Simulation summary

Within DFT-r2SCAN, the Al$_{Ir}$ defect in alpha-IrNa$_2$O$_3$ (x_Al = 25%) (remark: doubtful) is found to have an electronic density of states near the Fermi level (within about 0.4 eV) of 0.343 states/eV per atom, a spin polarisation in the vicinity of the Fermi level of -38.74 % and a net μ$_{spin}$ per cell of 2.712 μ_B.